DFT results

formula  symmetry  theory  surface energy [J m⁻²]
antiferroelectric orthorhombic PbHfO3(120) surface  -  r²SCAN  0.89
MoTe2(001) surface  Pmn2_1  r²SCAN+rVV10  0.18